formula; case; functional; remark; lattice constant a [Å]; lattice constant c [Å]
(Ca, Zr) co-doped layered hexagonal AlN with 12.5% Ca and 12.5% Zr on the cation sites, layers held flat; zero stress, one Al36Ca6Zr6N48 special quasirandom structure (SQS); r2SCAN meta-GGA; not checked against measurements; 3.433; 4.377